Calculations on V<sub>12</sub>AlAs<sub>3</sub> in Pmmm, no. 47 with r2SCAN yield an electrons per atom (filled shells, As 4p) of 3.8 and a band centre from the Fermi level (filled shells, As 4p) of -4.79 eV. Calculations on CaCu<sub>6</sub>Sn<sub>6</sub> in Immm, no. 71 with r2SCAN yield an electrons per atom (filled shells, Cu 3d) of 9.8, a band centre from the Fermi level (filled shells, Cu 3d) of -3.56 eV, an electrons per atom (filled shells, Sn 5s) of 1.6, a band centre from the Fermi level (filled shells, Sn 5s) of -7.54 eV, an electrons per atom (filled shells, Sn 5p) of 3.0 and a band centre from the Fermi level (filled shells, Sn 5p) of -3.71 eV. Calculations on GdCo3P2 in Pmmn with r2SCAN yield an electrons per atom (filled shells, Gd 5d) of 2.5, a band centre from the Fermi level (filled shells, Gd 5d) of -3.42 eV, an electrons per atom (filled shells, Gd 4f) of 7.1, a band centre from the Fermi level (filled shells, Gd 4f) of -4.60 eV, an electrons per atom (filled shells, Co 3d) of 7.9 and a band centre from the Fermi level (filled shells, Co 3d) of -2.10 eV. Calculations on Pt<sub>2</sub>CuSn in P4/mmm, no. 123 with r2SCAN yield an electrons per atom (filled shells, Pt 5d) of 9.1, a band centre from the Fermi level (filled shells, Pt 5d) of -3.78 eV, an electrons per atom (filled shells, Cu 3d) of 9.8, a band centre from the Fermi level (filled shells, Cu 3d) of -2.86 eV, an electrons per atom (filled shells, Sn 5s) of 1.4 and a band centre from the Fermi level (filled shells, Sn 5s) of -8.64 eV.